rock-salt VN / PBE (remark: without LO-TO splitting) / highest phonon wavenumber at q = 0 (without LO–TO splitting): 361 cm-1
TiVCSn (P3m1) / PBE / mass density: 5.493 g/cc / avg. NN distance r_NN: 2.138 Å / a: 3.240 Å / unit-cell edge length c: 7.631 Å / average distance from the Ti site to its 3 nearest neighbors: 1.982 Å